Calculations on Ac1 Cs1 O1 Se1 (R3m) with PBEsol yield a lowest zone-center optical phonon frequency (negative if imaginary) of 45.56 cm^-1, a one-third of the trace of the high-frequency dielectric tensor of 4.926, an orientationally averaged refractive index in the long-wavelength limit of 2.219 and a Δn (ne − no) of -0.099.

Calculations on ordered AgInTe0.5Se1.5 (C2) with MACE-MPA-0 (machine-learned potential) yield a lowest zone-center optical phonon frequency (negative if imaginary) of 27.87 cm^-1.